compound	space group	theory	remark	mixing enthalpy with respect to Cm In$_{3}$GaAl$_{2}$As$_{6}$ and Cm In$_{3}$GaAl$_{2}$P$_{6}$ [meV atom⁻¹]
In3GaAl2As2P4	Cm	SCAN+rVV10	doubtful: it includes the strain energy of another functional's geometry	0.427
Al$_{2}$GaIn$_{3}$As$_{5}$P	Cm	hybrid DFT (HSE06)	-	-0.207